DFT results

An H atom (neighbours In at 1.78 Å (which has 4 O), Zn at 1.80 Å (4 O); nearest O at 2.55 and 2.70 Å) at an O vacancy holding one H (charge +1; as H on metal; the missing O was bonded to 2 In, 1 Ga and 1 Zn; nearest metals In at 2.0 Å, Zn at 2.2 Å, In at 2.8 Å, Ga at 3.3 Å and Ga at 3.5 Å) in non-crystalline InGaZnO4 formed by cooling at 270 kelvin per picosecond was studied in HSE06 on r²SCAN geometries (remark: such values missed their lab check, which had only other elements; a learned potential made the glass; includes a lasting rearrangement of the glass), where its C_Q(²H) equals 0.075 MHz and its electric-field-gradient (EFG) asymmetry η equals 0.11.